Calculated properties

HSE predicts that the complex formed by beryllium on the gallium site and interstitial hydrogen in β-Ga2O3 (C2/m) (charge +1, spin 1/2, on the Ga site with 4 O at a mean 1.84 Å, about C1 symmetry, nucleus: O with 3 Ga at 1.87 to 1.99 Å, 2.41 Å from the atom with the most spin) has a local p-channel spin population (PAW-sphere projection) of 0.196 electrons.